1. As2GeZn [R3m]: r2SCAN meta-GGA DOS within ~0.2 eV of EF 0.123 states/eV per atom
2. CoNiSi2 [Pmn21], (010) surface, 10.4 Å film: DFT-LDA DOS within ~0.2 eV of EF 0.686 states/eV per atom
3. CoFe, (110)-oriented slab, approximately 12 Å thick: DFT (PBE) DOS within ~0.2 eV of EF 0.653 states/eV per atom, spin polarization near the Fermi level -50.57 %, maximum spin magnetic moment on a single atom 2.800 Bohr magnetons
4. SbY, (001)-oriented slab, ~9 Å thick, outermost Y replaced by Sc: DFT (PBE) (remark: doubtful) DOS within ~0.2 eV of EF 0.152 states/eV per atom
5. CoCuSn2 [P-3m1], (10-10) surface, 13.8 Å film: DFT (PBEsol) DOS within ~0.2 eV of EF 0.687 states/eV per atom
6. PtPdZn2 [Pmmm], (110) surface, 8.7 Å film: DFT (PBE) DOS within ~0.2 eV of EF 0.314 states/eV per atom
7. RuNiGe2 [P21/m], (001) surface, 12.6 Å film: r2SCAN meta-GGA DOS within ~0.2 eV of EF 0.367 states/eV per atom
8. LiNiO2 [I41/amd]: DFT (PBEsol) DOS within ~0.2 eV of EF 0.318 states/eV per atom
9. Si4TiZr [Amm2], (010) face, slab thickness = 7.2 Å: DFT (PBEsol) DOS within ~0.2 eV of EF 0.655 states/eV per atom
10. PdTiMoSe6 [Cm], sheet, 2 layers: DFT-LDA DOS within ~0.2 eV of EF 0.217 states/eV per atom
11. In6Sn [C2/m], (110) face, slab thickness = 9.7 Å: DFT (PBE) DOS within ~0.2 eV of EF 0.414 states/eV per atom
12. fcc In, (110) face, slab thickness = 11.8 Å: DFT (PBE) (remark: doubtful) DOS within ~0.2 eV of EF 0.678 states/eV per atom
13. NbC, (001) film, about 9 Å thick, with Zr for the outermost Nb: PW91 DOS within ~0.2 eV of EF 0.278 states/eV per atom
14. W, (110)-oriented slab, approximately 11 Å thick: WC DOS within ~0.2 eV of EF 0.726 states/eV per atom
15. Mn3Sn [P63/mmc], (0001) surface, 6.5 Å film: DFT (PBE) (remark: doubtful) DOS within ~0.2 eV of EF 1.140 states/eV per atom
16. Ge2W [I4/mmm], (100) face, slab thickness = 8.3 Å: r2SCAN meta-GGA DOS within ~0.2 eV of EF 0.493 states/eV per atom